SOGGA11 run on Zr5Sn3C [P63/mcm], neutral Sn-on-Zr antisite (8-fold site), 36-atom cell (remark: doubtful: the average over energy may be far from the value at the Fermi level itself, and can even change the other way) finished: mean density of states in a window of roughly ±0.4 eV centred on E_F = 0.509 states/eV per atom
DFT-PBEsol run on Hf-Zr-Co compound HfZr₄Co₅ [No. 123] finished: mean density of states in a window of roughly ±0.4 eV centred on E_F = 1.018 states/eV per atom
DFT-HSE06 run on NbVMo6 [P4/mmm] finished: mean density of states in a window of roughly ±0.4 eV centred on E_F = 0.414 states/eV per atom
r2SCAN+D3(BJ)-ATM run on MoNbTaS₅Se [No. 1] finished: mean density of states in a window of roughly ±0.4 eV centred on E_F = 0.580 states/eV per atom, ΔH_mix relative to Ta₂MoS₅Se (Cm) and Nb₂MoS₅Se (Cm) = -0.332 meV atom⁻¹